| compound | space group | system | functional | remark | result |
|---|---|---|---|---|---|
| HfOS | P2_13, No. 198 | - | r²SCAN | without LO-TO splitting | top optical phonon 597 cm-1 |
| Ca6YMn(BO3)6 | P-1, No. 2 | - | r2SCAN+U | - | calculated least direct gap 1.60 eV; calculated band gap with spin-orbit coupling 1.56 eV |
| Nd2Rh4Sn3 | Cmce | (101) surface | r²SCAN | - | surface energy 1.1 J/m2 |
| Bi4MgS7(001) slab | Cm, No. 8 | - | r2SCAN+rVV10 | - | surface energy 0.3 J/m2 |
| Sr3Fe2O5 | Immm, No. 71 | - | r2SCAN+U with the gap of HSE06, with independent particles | - | film's extinction coefficient k at 365 nm 0.19; film's refractive index n at 365 nm 2.31 |
| MgCd2ZnTe4 | I-4 | - | r²SCAN | - | lattice thermal conductivity along a at 300 K by the Boltzmann equation in r2SCAN 5.13 W/(m K); lattice thermal conductivity along b at 300 K by the Boltzmann equation in r2SCAN 5.13 W/(m K); lattice thermal conductivity along c at 300 K by the Boltzmann equation in r2SCAN 4.83 W/(m K); free path beyond which half of the heat is carried at 300 K by the Boltzmann equation in r2SCAN 190.2 nm; mean lattice thermal conductivity with one isotope of each element at 300 K by the Boltzmann equation in r2SCAN 5.11 W/(m K); share of the heat-carrying phonons' scattering that is by four-phonon collisions at 300 K by the Boltzmann equation in r2SCAN 18.4 % |
| PtIn6Ga2O8 | Fm-3m, No. 225 | - | r²SCAN | - | energy of formation -1.7 eV/atom |
| SrMgF4(010) slab | Cmc2_1, No. 36 | - | r²SCAN | - | surface energy 0.5 J/m2 |
| Mg2ZrIn4 | I4/mmm | - | r²SCAN | - | ratio of the second-greatest to the greatest of the three principal plasma energies 0.99; share of sunlight that a flat surface absorbs 39 %; transmittance of daylight through a film 10 nm thick 16 %; plasmonic quality −ε1/ε2 at 633 nm 0.11; reflectance at 633 nm 64 %; contrast of the reflectance between polarisations at 633 nm 3 points |
| Co9Ge4B2 | I-42m, No. 121 | - | r²SCAN | - | calculated band gap 0.0 eV |
| NbTe2 | P6_3mc, No. 186 | gap: HSE06, wavelength: 365, period: 100, width: 30, height: 150 | Meep, on r2SCAN | - | wire-grid extinction ratio at 365 nm 37.9 dB; wire-grid transmittance at 365 nm 60 % |
| ordered Ga0.75Al0.25P | I-42m, No. 121 | - | DD-r2SCANH with spin-orbit coupling | - | excess of the least direct gap over the band gap by DD-r2SCANH 0.04 eV |